Computed values

crystal; symmetry; system; functional; remark; defect formation energy [eV]
ScInSi2O7; C2; neutral V_O defect (site 3 of 4), 33-atom cell, from the pure elements; DFT (PBEsol); doubtful: it includes the strain energy of another functional's geometry; 5.23
BeZn3S3Se; P3m1; neutral V_Zn defect (site 2 of 3), 32-atom cell, from the pure elements; DFT (PBE); doubtful: it includes the strain energy of another functional's geometry; 3.20
RuNiAl2; Fm-3m; neutral Ru-on-Ni antisite, 32-atom cell, from the pure elements; SevenNet-l3i5 (machine-learned potential); -; -0.10
ordered Si0.5Ge0.5; Cm; neutral Si_Ge defect (site 1 of 5), 30-atom cell, Ge-rich; DFT (PBE); -; -0.06
Y9Sc2InN12; C2/m; neutral Sc_Y defect (site 3 of 4), 24-atom cell, from the pure elements; rVV10; doubtful: it includes the strain energy of another functional's geometry; -0.13
spinel MgRh2O4; Fd-3m; neutral V_Rh defect, 28-atom cell, from the pure elements; PET-OMat-S (machine-learned potential); -; 1.04
ordered In0.5Ga0.5P0.5As0.5; I212121; neutral P_Ga defect, 32-atom cell, from the pure elements; MACE-MPA-0 (machine-learned potential); -; 1.84
RbKH2; R-3m; neutral Rb vacancy, 28-atom cell, from the pure elements; DFT (PBE); -; 2.71
ordered Ga0.75Al0.25P0.5As0.5; R3m; neutral As_P defect (site 2 of 2), 32-atom cell, from the pure elements; PBEsol+D3(BJ); doubtful: it includes the strain energy of another functional's geometry; 0.11
LiAuS; Fddd; neutral S_Au defect, 24-atom cell, from the pure elements; DFT (PBEsol); doubtful: it includes the strain energy of another functional's geometry; 1.11
B6P5As; Cm; neutral As-on-P antisite (site 5 of 5), 36-atom cell, from the pure elements; DFT (r2SCAN); -; 0.88
KLaTi2O6; Amm2; neutral V_Ti defect, 40-atom cell, from the pure elements; MACE-MPA-0+D3(BJ) (machine-learned potential); -; 14.41
LaPt3Si; Pm; neutral V_Si defect, 30-atom cell, from the pure elements; DFT (r2SCAN); -; 2.52
fluorite-type LuH2; Fm-3m; neutral H vacancy, 24-atom cell, Lu-rich; PET-MAD-S 1.6 (machine-learned potential); -; 0.01
Zn3SeTe2; P3m1; neutral O_i defect, 36-atom cell, from the pure elements; DFT (PBEsol); -; -0.36
Be3CdS2Te2; R3m; neutral Cd-on-Te antisite (site 1 of 2), 32-atom cell, from the pure elements; r2SCAN+D3(BJ); doubtful: it includes the strain energy of another functional's geometry; 4.51